Simulation summary

r²SCAN gives ZrO2 in the tetragonal P42/nmc phase (coherent with the (101) plane of the polar phase at -1% biaxial strain, in its own most stable orientation) (remark: not checked against measurements) a shortest edge of the pseudocubic cell of 5.021 Å, a middle edge of the pseudocubic cell of 5.108 Å and a longest edge of the pseudocubic cell of 5.236 Å.

RPBE on r2SCAN geometries predicts that dissolved Ru in TiSi2 (space group Fddd) (rich limits set by the pure elements or spontaneous vacancies, ignoring other compounds) (remark: not checked against measurements) has an equilibrium activation energy of diffusion as an interstitial, from its most stable site (Ti-rich) of 2.26 eV and an equilibrium activation energy of diffusion as an interstitial, from its most stable site (Si-rich) of 3.81 eV.